Computed values

When In in place of one Nb atom in the top plane of the Nb(110) surface is calculated with rev-vdW-DF2, the height of In above the clean surface's top atoms is 0.35 Å, the displacement of In from the lattice site is 0.35 Å, the distance from In to the nearest Nb is 3.01 Å, the Bader charge of In is -0.48 e and the largest displacement of a host atom is 0.15 Å.
We ran DD-RSH-CAM on interstitial H in zinc-blende AlAs (F-43m) and found that its distance from the H atom to its nearest neighbour, As (charge +1) is 1.51 Å.
When the reaction C2H6* → C2H5* + H* on Si-terminated PtSi(011) (axes b < a < c) is calculated with harmonic transition-state theory on RPBE//rev-vdW-DF2, the log10 of the backward rate constant in s⁻¹ (300 °C, per site at unit coverages) is -6.6 and the log10 of the reaction probability per collision from the gas (300 °C) is -15.3.
We ran transition-state theory on ωB97M-V//r2SCAN+rVV10 on the reaction SiH2I2 → SiH2I* + I* on a-Si3N4 with an areal density of 4.3 per nm² for NH2 and 4.3 per nm² for NH (1.16 nm² cell, gas at 10 Pa) (remark: r2SCAN+rVV10 missed its lab check on sticking probabilities; its edge-sharing tetrahedra may be unusually reactive; one patch of a glass that a learned potential made; the adsorbed molecule has a nearly broken bond; the slab has a lower form; with estimated vibrations) and found that its log10 of the rate constant of the reaction from the adsorbed state in s⁻¹ (250 °C) is 2.2.
We ran B2GP-PLYP-D3(BJ)//ωB97X-D3(BJ) on the gas-phase dissociation ZnCl(OMe) → ZnCl + OCH3 (remark: not checked against measurements) and found that its bond dissociation energy at 0 K is 3.48 eV.
When an O atom (bonded to 1 In, 1 Ga and 1 Zn; 3.74 Å from the defect) at an O vacancy (charge +2; the missing O was bonded to 1 In, 1 Ga and 1 Zn; nearest metals Zn at 1.7 Å, In at 2.3 Å, Ga at 2.3 Å, Ga at 3.3 Å and Zn at 3.5 Å) in a-InGaZnO4 at a low density of 4.75 g/cm³ is calculated with HSE06 on r2SCAN geometries (remark: such values missed their lab check; a learned potential made the glass), the quadrupole coupling C_Q of ¹⁷O is 4.80 MHz.
We ran optB86b-vdW on r2SCAN geometries on titanium-vacancy-assisted migration of titanium-site silver in Ti2CN (I41/amd) (an ordered alloy) (remark: the same calculation in r2SCAN missed its lab check) and found that its activation energy of diffusion at a fixed vacancy concentration is 3.50 eV.
When a surface Si atom (bonded to 4 Ni and Si, and to C of the adsorbate; 0.1 Å above the adsorbate-free surface's top heavy atom; one of 2 alike) beside reacted RuCp2 (rearranged) on pristine (010) facet of Pnma NiSi (smallest lattice constant b) (coverage 0.89 per nm²) is calculated with r2SCAN ΔSCF on r2SCAN+rVV10 geometries (remark: its lab check passed, but had no case like this; the thin slab distorts; the surface is metastable, as it has a lower form; other products may be lower), the core-level Si 2p3/2 binding energy (from the Fermi level, calibrated to one measured line) is 99.30 eV, the core-level Si 2p3/2 binding-energy shift (relative to the substrate's own line) is -0.27 eV, the initial-state part of the Si 2p3/2 shift (relative to the substrate's own line) is -0.35 eV and the final-state (screening) part of the Si 2p3/2 shift (relative to the substrate's own line) is 0.08 eV.